compound  space group  method  volumetric mass density [g/cm3]  decomposition energy ΔE_d (compound minus competing phases) [meV atom⁻¹]  E_coh per atom [eV per atom]  Fermi-level density of states [per eV per atom]
Nb3SiC  Cmcm  r2SCAN  7.35  -1  7.03  0.44